DFT results

| Crystal | Symmetry | Case | Theory | Remark | Result |
|---|---|---|---|---|---|
| Ca1 Cl6 Li2 Pb1 | R3 | [0001] axis strained uniaxially by +1.5% | DFT-PBEsol | doubtful | harmonic mean of the directional hole effective masses 2.391 m_e |
| Ge2 O6 Sn1 Zr1 | P4/mmm | - | DFT (LDA) | - | harmonic mean of the directional hole effective masses 1.521 m_e |
| Hg3 Se4 Te2 Zn3 | Cm | - | DFT-r2SCAN | doubtful: the gap is so narrow that the bands may be inverted | harmonic mean of the directional hole effective masses 0.106 m_e |
| ordered OsAl1.5Ga0.5 | C2 | - | AM05 | - | harmonic mean of the directional hole effective masses 0.187 m_e |
| Ag1 C1 N1 Se1 | Pnnm | - | DFT-r2SCAN | - | harmonic mean of the directional hole effective masses 0.696 m_e; median optical transition energy E_med 6.338 eV |
| N3 Ta1 Zn2 | C2/m | - | DFT-r2SCAN | - | harmonic mean of the directional hole effective masses 0.533 m_e |
| Ca3 O6 S1 | R-3 | - | WC | doubtful | harmonic mean of the directional hole effective masses 2.295 m_e |
| C8H6N2O2S4 | P-1 | at 6 GPa | rVV10 | - | harmonic mean of the directional hole effective masses 0.327 m_e |
| LiBaYICl5 | P1 | - | SCAN | doubtful | harmonic mean of the directional hole effective masses 4.156 m_e |
| tetragonal PbTiO3 | P4mm | +2.25% shear strain between [110] and [001] | DFT-PBEsol | doubtful: it relaxed to a cell whose proportions differ from the given one's by over 8% | harmonic mean of the directional hole effective masses 0.479 m_e; strain energy 1.104 meV/atom; shear stress 1.247 GPa |
| rhombohedral KNbO3 | R3m | - | DFT-r2SCAN | doubtful | harmonic mean of the directional hole effective masses 1.690 m_e |
| O2 S1 | Aea2 | - | LDA+SOC | - | harmonic mean of the directional hole effective masses 1.775 m_e |
| Mg3GeS2Se2 | Cmmm | - | DFT-PBEsol | - | harmonic mean of the directional hole effective masses 0.440 m_e; Hill shear modulus 44.59 GPa; isotropic Young's modulus in the Voigt–Reuss–Hill (VRH) scheme 110.5 GPa; median optical transition energy E_med 4.351 eV; Hill-averaged Poisson ratio 0.239 |
| Pt3 S8 Sn1 | C2/m | +2.4% isotropic strain within the (100) plane | GLLB-SC | - | harmonic mean of the directional hole effective masses 0.863 m_e |
| C14H12O8S4 | P-1 | at 4.5 GPa | r2SCAN+D4 | - | harmonic mean of the directional hole effective masses 2.536 m_e |
| C4H4S2 | P2_1 | - | r2SCAN+rVV10 | doubtful | harmonic mean of the directional hole effective masses 3.396 m_e |
| C5H6N2O5 | P-1 | +2.4% biaxial strain parallel to (001), zero out-of-plane strain | r2SCAN+rVV10 | - | harmonic mean of the directional hole effective masses 2.246 m_e |
| Ag1 C2 N3 | Cmcm | uniaxial strain ∥ [001]: +2%, transverse dimensions constant | DFT-r2SCAN | doubtful | harmonic mean of the directional hole effective masses 1.174 m_e |
| Sr4SbNBr2 | P21/m | - | DFT-PBEsol | - | harmonic mean of the directional hole effective masses 0.341 m_e |
| HgCoC4N4Se4 | I-4 | - | DFT-PBEsol | doubtful: it relaxed to a cell whose proportions differ from the given one's by over 8% | harmonic mean of the directional hole effective masses 2.224 m_e; maximum site-projected spin moment 2.250 μ_B |
| Ga1 I1 O6 Pb1 | P312 | - | DFT-r2SCAN | - | harmonic mean of the directional hole effective masses 0.650 m_e; Hill shear modulus 46.73 GPa; isotropic Young's modulus in the Voigt–Reuss–Hill (VRH) scheme 122.4 GPa; elastic constant C11 222.3 GPa; elastic constant C12 107.9 GPa |
| alpha-Ga2O3 | - | - | DFT-r2SCAN | - | harmonic mean of the directional hole effective masses 1.368 m_e |
| La2 Li1 Nb1 O6 | P2_1/c | - | DFT-PBEsol | doubtful | harmonic mean of the directional hole effective masses 2.369 m_e |
| 9R-BaSiO3 | - | -0.75% isotropic strain within the (0001) plane | DFT-r2SCAN | - | harmonic mean of the directional hole effective masses 1.955 m_e; strain energy 1.814 meV/atom; mean in-plane stress (negative in compression) -2.851 GPa |
| Hg1 Te3 Zn2 | Imm2 | - | DFT-PBEsol | - | harmonic mean of the directional hole effective masses 0.097 m_e; Hill shear modulus 20.17 GPa; isotropic Young's modulus in the Voigt–Reuss–Hill (VRH) scheme 53.02 GPa; Hill-averaged Poisson ratio 0.314; speed of sound (longitudinal, polycrystalline) 3.358 km s⁻¹ |
| C1 O2 | P4_2/mnm | at 1.5 GPa | DFT-r2SCAN | doubtful | harmonic mean of the directional hole effective masses 2.424 m_e |
| S3 Se4 Sn1 Zn6 | Cm | - | DFT-PBEsol | - | harmonic mean of the directional hole effective masses 0.611 m_e |
| Br5 C7 N1 | Pc | - | r2SCAN+rVV10 | doubtful | harmonic mean of the directional hole effective masses 1.882 m_e |
| O7 Sr2 Ta2 | Cmc2_1 | [010] axis strained uniaxially by +1.5% | DFT-r2SCAN | doubtful | harmonic mean of the directional hole effective masses 1.966 m_e |
| Cl5 Sb1 | P2_1/c | at 4 GPa | vdW-DF3-opt2 | - | harmonic mean of the directional hole effective masses 2.083 m_e |
| La1 Rb1 S2 | R-3m | - | LMBJ | doubtful | harmonic mean of the directional hole effective masses 1.217 m_e |
| C32H22O2 | P21/c | - | PBEsol+D3(BJ) | - | harmonic mean of the directional hole effective masses 0.978 m_e |